DFT results

[r2SCAN+rVV10] wurtzite-phase Zn0.67Mg0.33O (0001) layer between two grounded Ti-terminated TiC (111) contacts, 8 cation planes thick, ordered alloy with zigzag chains of the rarer cation, rock-salt TiC strained to fit the film, single domain (remark: not checked against measurements): lower principal strain of the electrode to fit the film (positive if tensile) = 6.0 %, higher principal strain of the electrode to fit the film (positive if tensile) = 6.1 %
[r2SCAN+rVV10] a shorted capacitor of wurtzite AlN (0001) between HfN(110) electrodes, 8 cation planes thick, rock-salt HfN strained to fit the film, abrupt single-domain model (remark: not checked against measurements): lower principal strain of the electrode to fit the film (positive if tensile) = -2.8 %, higher principal strain of the electrode to fit the film (positive if tensile) = -0.8 %
[r2SCAN+rVV10] slab of hexagonal wurtzite Al0.75Y0.25N(0001) in contact on both sides with the (0001) surface of short-circuited hafnium electrodes, 8 cation planes thick, ordered alloy with zigzag chains of the rarer cation, hcp Hf strained to fit the film, single domain (remark: not checked against measurements): lower principal strain of the electrode to fit the film (positive if tensile) = 1.0 %, higher principal strain of the electrode to fit the film (positive if tensile) = 5.0 %
[r2SCAN+rVV10] parallel-plate capacitor of wurtzite-type Al0.67Sc0.33N(0001) with both Mo(110) plates grounded, 8 cation planes thick, ordered alloy with zigzag chains of the rarer cation, at +1% biaxial strain, bcc Mo strained to fit the film, abrupt single-domain model (remark: not checked against measurements): lower principal strain of the electrode to fit the film (positive if tensile) = -3.4 %, higher principal strain of the electrode to fit the film (positive if tensile) = 4.7 %
[r2SCAN+rVV10] a shorted capacitor of wurtzite GaN (0001) between Nb(110) electrodes, 8 cation planes thick, bcc Nb strained to fit the film, single domain (remark: not checked against measurements): lower principal strain of the electrode to fit the film (positive if tensile) = -3.5 %, higher principal strain of the electrode to fit the film (positive if tensile) = -1.5 %
[r2SCAN+rVV10] wurtzite-phase ZnO (0001) layer between two grounded N-terminated ZrN (111) contacts, 8 cation planes thick, rock-salt ZrN strained to fit the film, abrupt single-domain model (remark: not checked against measurements): lower principal strain of the electrode to fit the film (positive if tensile) = -0.3 %, higher principal strain of the electrode to fit the film (positive if tensile) = -0.3 %